Simulation summary

| Compound | Symmetry | Theory | Result |
|---|---|---|---|
| BaSrZnBi₂ | No. 36 | DFT (r2SCAN) | energy of formation -0.89 eV/atom |
| SrCuBi | No. 187 | DFT-PBEsol | elastic Debye temperature 213.4 K |
| LaPt₃ | No. 221 | DFT-PBEsol | bulk modulus 172 GPa |
| Ir2TiGa | Fm-3m | DFT-PBEsol | computed band gap 0.00 eV |